Simulation summary

With PBE, we obtain for Ge6SSe2Te3 (space group C2/m) (at 3 GPa) (remark: doubtful: the gap is so narrow that the bands may be crossed or inverted) a calculated Eg^dir of 0.148 eV.